{"compound": "Zn3F7", "space_group": "I-4m2", "method": "r2SCAN+rVV10, from the optical spectrum", "Drude plasma frequency [eV]": 1.68}
{"compound": "YPd2Cd", "space_group": "Fm-3m", "method": "r2SCAN, from the optical spectrum", "Drude plasma frequency [eV]": 6.53}
{"compound": "Lu2BiCl2", "space_group": "P-3m1", "method": "r2SCAN+rVV10, from the optical spectrum", "Drude plasma frequency [eV]": 3.13}
{"compound": "PtZnSi", "space_group": "F-43m", "method": "r2SCAN, from the optical spectrum", "Drude plasma frequency [eV]": 8.38}
{"compound": "MgAuIn", "space_group": "P-62m", "method": "r2SCAN, from the optical spectrum", "Drude plasma frequency [eV]": 6.55}
{"compound": "CaCdIn6", "space_group": "Fm-3m", "system": "wavelength: 633, thickness: 10", "method": "PBEsol, from the optical spectrum", "Drude plasma frequency [eV]": 7.50}
{"compound": "BaMg2In2", "space_group": "I4/mmm", "method": "r2SCAN+rVV10, from the optical spectrum", "Drude plasma frequency [eV]": 4.63}
{"compound": "LiSrIn4", "space_group": "Cmcm", "method": "r2SCAN, from the optical spectrum", "Drude plasma frequency [eV]": 4.69}
{"compound": "Sr2ThS3", "space_group": "C2/m", "method": "r2SCAN, from the optical spectrum", "Drude plasma frequency [eV]": 3.41}
{"compound": "Pd2IrTe6", "space_group": "P-31m", "method": "r2SCAN+rVV10, from the optical spectrum", "Drude plasma frequency [eV]": 4.47}
{"compound": "Hg3TaOF5", "space_group": "Cm", "method": "r2SCAN, from the optical spectrum", "Drude plasma frequency [eV]": 2.66}
{"compound": "Na2Ag2I", "space_group": "R-3m", "method": "r2SCAN+rVV10, from the optical spectrum", "Drude plasma frequency [eV]": 3.82}
{"compound": "CaSb2", "space_group": "P21/m", "method": "r2SCAN+rVV10, from the optical spectrum", "Drude plasma frequency [eV]": 2.35}
{"compound": "CaMgIn", "space_group": "P-62m", "method": "r2SCAN, from the optical spectrum", "Drude plasma frequency [eV]": 4.18}
{"compound": "Li4Cu2AlSn", "space_group": "P-4m2", "method": "r2SCAN, from the optical spectrum", "Drude plasma frequency [eV]": 6.70}
{"compound": "CaRhPdGe2", "space_group": "I-4m2", "method": "r2SCAN, from the optical spectrum", "Drude plasma frequency [eV]": 4.27}
{"compound": "HfNbB3", "space_group": "Cmcm", "method": "r2SCAN+rVV10, from the optical spectrum", "Drude plasma frequency [eV]": 4.18}
{"compound": "ZrSiTe", "space_group": "P4/nmm", "system": "wavelength: 633, thickness: 10", "method": "PBEsol, from the optical spectrum", "Drude plasma frequency [eV]": 2.14}
{"compound": "LiBe2O2", "space_group": "R-3m", "method": "r2SCAN+rVV10, from the optical spectrum", "Drude plasma frequency [eV]": 3.56}
{"compound": "low-temperature LaIr2Si2", "system": "wavelength: 633, thickness: 10", "method": "PBEsol, from the optical spectrum", "Drude plasma frequency [eV]": 4.00}
{"compound": "AuSb4", "space_group": "R-3m", "method": "r2SCAN, from the optical spectrum", "Drude plasma frequency [eV]": 5.35}
{"compound": "Mg2Tl", "space_group": "Pnma", "method": "r2SCAN, from the optical spectrum", "Drude plasma frequency [eV]": 6.30}
{"compound": "SrIn4", "space_group": "I4/mmm", "method": "r2SCAN, from the optical spectrum", "Drude plasma frequency [eV]": 4.23}
{"compound": "RaAcAu3Pb", "space_group": "P3m1", "system": "wavelength: 633, thickness: 10", "method": "r2SCAN, from the optical spectrum", "Drude plasma frequency [eV]": 2.56}
{"compound": "AcAu2", "space_group": "P6/mmm", "method": "r2SCAN, from the optical spectrum", "Drude plasma frequency [eV]": 5.31}
{"compound": "Sc2Cd6SnC", "space_group": "R3m", "system": "wavelength: 532, thickness: 10", "method": "PBEsol, from the optical spectrum", "Drude plasma frequency [eV]": 4.31}
{"compound": "WOF2", "space_group": "C2/m", "method": "r2SCAN+rVV10, from the optical spectrum", "Drude plasma frequency [eV]": 4.58}
{"compound": "Y2SbS", "space_group": "R-3m", "method": "r2SCAN, from the optical spectrum", "Drude plasma frequency [eV]": 4.08}
{"compound": "Cd3Se", "space_group": "P4/mmm", "system": "wavelength: 633, thickness: 10", "method": "r2SCAN, from the optical spectrum", "Drude plasma frequency [eV]": 5.49}
{"compound": "Hf2ZrN", "space_group": "Cmmm", "method": "r2SCAN, from the optical spectrum", "Drude plasma frequency [eV]": 3.74}
{"compound": "TaSeS2", "space_group": "P21/m", "method": "r2SCAN, from the optical spectrum", "Drude plasma frequency [eV]": 5.07}
{"compound": "Li2PdBi", "space_group": "F-43m", "method": "r2SCAN, from the optical spectrum", "Drude plasma frequency [eV]": 5.87}